Computed values

Formula	System	Method	Remark	O 1s binding energy shift in the initial-state approximation, relative to the O mean in the pristine film [eV]	Initial-state O 1s core-level shift (CLS) from the same atom's binding energy in the pristine structure [eV]
a-InGaZnO4 (low density, 5.53 g/cc)	O atom (of a hydroxyl; neighbours In at 2.20 Å (which has 4 O), In at 2.38 Å (6 O), In at 2.50 Å (5 O); H at 0.982 Å; 0.98 Å from the defect) at interstitial H (charge -1; as a hydroxyl; nearest metals Ga at 2.4 Å, In at 2.6 Å, In at 2.8 Å, Ga at 2.8 Å and In at 2.8 Å)	r2SCAN	not checked against measurements; a learned potential made the glass; the structure isn't a minimum in HSE06; metals trap two of the electrons, and in HSE06 such forms are almost never as stable as charge +1; includes a lasting rearrangement of the glass; without the cell's charged background, about 0.2 eV higher per unit of positive charge; with the core hole its sign may differ	0.20	0.15